[r2SCAN] La₃FeC₄ (C2/m): average QTAIM atomic volume of La = 22.1 Å^3, average QTAIM atomic volume of Fe = 16.3 Å^3, average QTAIM atomic volume of C = 14.0 Å^3
[r2SCAN] HfNb₃Fe₈ (P3m1): average QTAIM atomic volume of Hf = 13.8 Å^3, average QTAIM atomic volume of Nb = 15.3 Å^3, average QTAIM atomic volume of Fe = 13.4 Å^3
[r2SCAN] Li₂EuYF₈ (I4̄): average QTAIM atomic volume of Li = 3.1 Å^3, average QTAIM atomic volume of Eu = 14.0 Å^3, average QTAIM atomic volume of Y = 11.6 Å^3, average QTAIM atomic volume of F = 14.3 Å^3
[r2SCAN] ScSi2 (Cmcm): average QTAIM atomic volume of Sc = 10.6 Å^3, average QTAIM atomic volume of Si = 19.9 Å^3
[r2SCAN] Sc₂Rh₃Si (P6₃/mmc): average QTAIM atomic volume of Sc = 10.8 Å^3, average QTAIM atomic volume of Rh = 19.8 Å^3, average QTAIM atomic volume of Si = 12.7 Å^3
[r2SCAN] Ca2La3Mg2 (Cmmm): average QTAIM atomic volume of Ca = 27.3 Å^3, average QTAIM atomic volume of La = 35.7 Å^3, average QTAIM atomic volume of Mg = 42.8 Å^3
[r2SCAN] La4NS3Cl3 (P63mc): average QTAIM atomic volume of La = 20.7 Å^3, average QTAIM atomic volume of N = 14.5 Å^3, average QTAIM atomic volume of S = 28.1 Å^3, average QTAIM atomic volume of Cl = 29.9 Å^3
[r2SCAN] Cu₂AgZn₈ (C2/m): average QTAIM atomic volume of Cu = 13.1 Å^3, average QTAIM atomic volume of Ag = 17.6 Å^3, average QTAIM atomic volume of Zn = 13.3 Å^3
[r2SCAN] Cu₂Zn₇ (P3̄1m): average QTAIM atomic volume of Cu = 13.0 Å^3, average QTAIM atomic volume of Zn = 13.3 Å^3
[r2SCAN+rVV10] Bi₂SbTe₃ (P3̄m1): average QTAIM atomic volume of Bi = 31.5 Å^3, average QTAIM atomic volume of Sb = 26.3 Å^3, average QTAIM atomic volume of Te = 38.2 Å^3
[r2SCAN+rVV10] KSbPo₂ (C2/c): average QTAIM atomic volume of K = 22.9 Å^3, average QTAIM atomic volume of Sb = 34.4 Å^3, average QTAIM atomic volume of Po = 52.7 Å^3
[r2SCAN] La2Pt6ZnB (R-3m): average QTAIM atomic volume of La = 20.2 Å^3, average QTAIM atomic volume of Pt = 21.1 Å^3, average QTAIM atomic volume of Zn = 12.2 Å^3, average QTAIM atomic volume of B = 5.4 Å^3
[r2SCAN+rVV10] C₈H₁₂Cl₆N₆O₂Sn (P1̄): average QTAIM atomic volume of Sn = 12.3 Å^3, average QTAIM atomic volume of C = 7.7 Å^3, average QTAIM atomic volume of O = 16.6 Å^3, average QTAIM atomic volume of N = 14.2 Å^3, average QTAIM atomic volume of H = 3.6 Å^3, average QTAIM atomic volume of Cl = 31.1 Å^3
[r2SCAN+rVV10] KGeF₃ (P2₁/m): average QTAIM atomic volume of K = 19.4 Å^3, average QTAIM atomic volume of Ge = 19.6 Å^3, average QTAIM atomic volume of F = 16.2 Å^3
[r2SCAN+rVV10] Rb₃MgCd₂Cl₉ (P3̄m1): average QTAIM atomic volume of Rb = 28.6 Å^3, average QTAIM atomic volume of Mg = 5.4 Å^3, average QTAIM atomic volume of Cd = 15.1 Å^3, average QTAIM atomic volume of Cl = 30.9 Å^3
[r2SCAN+rVV10] Cs₂HfBr₄Cl₂ (C2/m): average QTAIM atomic volume of Cs = 37.1 Å^3, average QTAIM atomic volume of Hf = 12.1 Å^3, average QTAIM atomic volume of Br = 36.6 Å^3, average QTAIM atomic volume of Cl = 31.8 Å^3
[r2SCAN] In₂Sn (R3̄m): average QTAIM atomic volume of In = 25.9 Å^3, average QTAIM atomic volume of Sn = 29.5 Å^3
[r2SCAN+rVV10] Ba2ZnHfS5 (Cmc21): average QTAIM atomic volume of Ba = 25.4 Å^3, average QTAIM atomic volume of Zn = 13.4 Å^3, average QTAIM atomic volume of Hf = 12.6 Å^3, average QTAIM atomic volume of S = 28.9 Å^3
[r2SCAN] HfMnCo4 (F-43m): average QTAIM atomic volume of Hf = 13.0 Å^3, average QTAIM atomic volume of Mn = 12.5 Å^3, average QTAIM atomic volume of Co = 12.9 Å^3
[r2SCAN] Ba₅Ga₂Ge₇ (C2/m): average QTAIM atomic volume of Ba = 29.2 Å^3, average QTAIM atomic volume of Ga = 22.7 Å^3, average QTAIM atomic volume of Ge = 30.4 Å^3
[r2SCAN+U] SrNi₃Pd₄O₁₂ (Im3̄): average QTAIM atomic volume of Sr = 14.4 Å^3, average QTAIM atomic volume of Ni = 9.4 Å^3, average QTAIM atomic volume of Pd = 10.8 Å^3, average QTAIM atomic volume of O = 10.6 Å^3
[r2SCAN] BaSn(AsO₄)₂ (P3̄): average QTAIM atomic volume of Ba = 25.2 Å^3, average QTAIM atomic volume of Sn = 9.6 Å^3, average QTAIM atomic volume of As = 7.8 Å^3, average QTAIM atomic volume of O = 15.8 Å^3
[r2SCAN] BiTiBO5 (C2/c): average QTAIM atomic volume of Bi = 16.7 Å^3, average QTAIM atomic volume of Ti = 6.8 Å^3, average QTAIM atomic volume of B = 1.3 Å^3, average QTAIM atomic volume of O = 12.3 Å^3
[r2SCAN] Ti₃TaFe (C2/m): average QTAIM atomic volume of Ti = 12.0 Å^3, average QTAIM atomic volume of Ta = 24.2 Å^3, average QTAIM atomic volume of Fe = 18.3 Å^3
[r2SCAN+rVV10] C7H4OCl2 (P21): average QTAIM atomic volume of C = 9.7 Å^3, average QTAIM atomic volume of H = 6.3 Å^3, average QTAIM atomic volume of O = 17.8 Å^3, average QTAIM atomic volume of Cl = 28.7 Å^3
[r2SCAN] BaMg₂Zn₂ (I4/mmm): average QTAIM atomic volume of Ba = 29.3 Å^3, average QTAIM atomic volume of Mg = 12.2 Å^3, average QTAIM atomic volume of Zn = 38.1 Å^3
[r2SCAN+rVV10] Cs2TlAlAs2 (Ibam): average QTAIM atomic volume of Cs = 39.5 Å^3, average QTAIM atomic volume of Tl = 29.1 Å^3, average QTAIM atomic volume of Al = 8.5 Å^3, average QTAIM atomic volume of As = 40.5 Å^3
[r2SCAN+U+rVV10] Li₂MnGeBr₆ (R3): average QTAIM atomic volume of Li = 3.9 Å^3, average QTAIM atomic volume of Mn = 12.4 Å^3, average QTAIM atomic volume of Ge = 17.6 Å^3, average QTAIM atomic volume of Br = 35.2 Å^3
[r2SCAN] LaZn4Ga3 (P4/mmm): average QTAIM atomic volume of La = 22.8 Å^3, average QTAIM atomic volume of Zn = 16.8 Å^3, average QTAIM atomic volume of Ga = 19.4 Å^3
[r2SCAN] CuInHfSe3 (P21/m): average QTAIM atomic volume of Cu = 13.3 Å^3, average QTAIM atomic volume of In = 28.9 Å^3, average QTAIM atomic volume of Hf = 13.2 Å^3, average QTAIM atomic volume of Se = 30.1 Å^3
[r2SCAN+rVV10] Zr₂AsSe₆ (C2/m): average QTAIM atomic volume of Zr = 13.2 Å^3, average QTAIM atomic volume of As = 16.3 Å^3, average QTAIM atomic volume of Se = 31.0 Å^3
[r2SCAN+rVV10] RhSnS3 (P21/m): average QTAIM atomic volume of Rh = 14.2 Å^3, average QTAIM atomic volume of Sn = 17.4 Å^3, average QTAIM atomic volume of S = 22.4 Å^3